Computed values

compound & system & functional & remark & initial-state In 1s core-level shift (CLS) from the mean In binding energy in the defect-free film [eV] & In 1s binding energy shift in the initial-state approximation, relative to the same atom without the defect [eV] \\
\hline
InGaZnO$_{4}$ in a low-density amorphous state at 5.53 g/cm³ & In atom (bonded to 5 O; 3.38 Å from the defect) at interstitial H (charge -1; as H on metal; nearest metals Zn at 1.6 Å, Zn at 1.7 Å, In at 3.2 Å, In at 3.4 Å and Zn at 3.4 Å) & r2SCAN & not checked against measurements; a learned potential made the glass; usually not the lowest form at this charge; without the cell's charged background, about 0.2 eV higher per unit of positive charge; with the core hole its sign may differ & 0.10 & 0.09 \\